HSE gives Hf2N2Se (Immm) a calculated largest energy gap near the Fermi level of 2.927 eV and a calculated occupied-unoccupied gap of 2.927 eV.

B1WC gives a neutral Y-on-In antisite (site 2 of 3) in YIn6GaN8 (P-42m) (32-atom cell) a calculated largest energy gap near the Fermi level of 1.339 eV and a calculated occupied-unoccupied gap of 1.339 eV.

HSE06+D3 gives BiIn2Sb3Te9 (Cm) a calculated minimum direct energy gap of 0.454 eV.

GGA-PBEsol predicts that the (11-20) facet of ordered In0.5Al0.5P0.5Sb0.5 (P3m1) (6.4 Å thick film) has an E_vac − E_CBM of 4.44 eV.

BEEF-vdW gives the (0001) surface of TaRh3 (P63/mmc) (19.9 Å film) an electron work function of 5.13 eV.

LC-ωPBE gives LiCa2NTe (P4/mmm) a calculated largest energy gap near the Fermi level of 6.215 eV and a calculated occupied-unoccupied gap of 6.215 eV.

r²SCAN gives MoCo6Al (P-6m2) (remark: doubtful) a DOS near E_F (about ±0.4 eV) of 0.890 states/eV per atom, a spin polarization around the Fermi energy of -46.32 % and a maximum site-projected spin moment of 1.321 Bohr magnetons.

LDA gives a 2D sheet of ordered SnTe0.25S1.75 (P3m1) (1-layer-thick film) (remark: doubtful) an E_vac − E_CBM of 5.64 eV.

GGA-PBEsol predicts that Si substituting for B in AlBN2 (P3m1) (1 in 9) has a total spin moment m_s of the cell of 0.999 Bohr magnetons and a maximum site-projected spin moment of 0.087 Bohr magnetons.

HSE predicts that the (100) surface of Cd3Hg2Te5 (Imm2) (4.6 Å film) has a surface energy of 0.15 J/m2.

GGA-PBEsol gives substitutional gold on the zinc site (Au_Zn) in AgZn2AlS4 (I-42m) (site fraction 1/8) a substitution energy E_sub of 2.55 eV.

r²SCAN predicts that PtCu4Ag (C2/m) has a heat of formation of -0.04 eV atom⁻¹.

GGA-PBEsol gives Sc2IrAgAl4 (Pm) a DOS near E_F (about ±0.4 eV) of 0.456 states/eV per atom.

HSE predicts that the (100) facet of Pt5Ag6 (C2/m) (9.1 Å thick film) (remark: doubtful: it includes the strain energy of another functional's geometry) has a surface energy of 1.49 J/m2.

GGA-PBEsol predicts that substitutional arsenic on the indium site (As_In) in Ti2InN MAX phase (dopant: As, 12.5%) has a DOS near E_F (about ±0.4 eV) of 0.551 states/eV per atom.

HSE predicts that RhTaO4 (P2/c) has an average volume per atom of 10.9 Å^3/atom.

HSE predicts that ordered Sn1.5Si2.5Ge3C (P1) has a calculated largest energy gap near the Fermi level of 0.468 eV and a calculated occupied-unoccupied gap of 0.468 eV.

HSE gives Sr2Cu7AgAs4 (C2/m) (short dopant–dopant distance) a DOS near E_F (about ±0.4 eV) of 0.152 states/eV per atom.

HSE06+D3 gives a 2D sheet of ordered GaTe0.5S0.5 (C2/m) (2 monolayers) an ionisation energy of 5.70 eV.

GGA-PBEsol predicts that a neutral In-on-Sc antisite in Sc2Ru3In (Cmmm) (24-atom cell) has a DOS near E_F (about ±0.4 eV) of 0.957 states/eV per atom.

r2SCAN+rVV10 predicts that WReS2Se2 (Cm) has a reflectivity at 589 nm of 32.55 %, a refractive index at 589 nm of 3.516, a k (589 nm) of 0.678, a refractive index at 193 nm of 1.989 and a k (193 nm) of 2.321.

HSE gives ordered RuPdSb0.5As0.5 (P-4m2) a calculated E_gap of 0.00 eV.

HSE gives the (11-20) facet of CsPbTlCl6 (P312) (14.4 Å thick film) a calculated E_gap of 3.21 eV.

HSE gives a (001) film of BaSr (about 10 Å thick, with Eu for the outermost Sr) (remark: doubtful: this k-mesh is coarse for a metal) an electron work function of 2.32 eV.

EAM (force field) predicts that Co2Al3 (P-3m1) has an average volume per atom of 15.5 Å^3/atom.

SevenNet-0 (machine-learned potential) predicts that the (11-20) facet of Nb2CuCS2 (P3m1) (8.3 Å thick film) has a surface energy of 0.95 J/m2.

GGA-PBEsol predicts that the (311) facet of L1₂-ordered Pt3Ag (4.8 Å thick film) has an electron work function of 5.50 eV.

Measurements on SnO2 (P42/mnm) find a band gap of 3.5 eV (n-type electrode). HSE predicts that the (001) facet of stannic oxide (Pnma) (11.3 Å thick film) has a calculated E_gap of 3.12 eV.

HSE06+D3(BJ) predicts that BiInSb2Te6 (Pm) has a calculated minimum direct energy gap of 0.990 eV.

LDA gives the (100) surface of Ca2MgSe3 (Immm) (8.1 Å film) an E_vac − E_CBM of 3.60 eV.

r²SCAN gives the (010) surface of Ti2AgAl3 (Cmmm) (12.4 Å film) an electron work function of 4.18 eV.

GGA-PBEsol predicts that a neutral tin monovacancy (V_Sn) (14-fold site) in martensitic NbCo2Sn (periodic cell with 32 atoms) has a mean radial displacement of the defect's first coordination shell (positive outward) of -0.208 Å and a maximum host-atom displacement of 0.551 Å.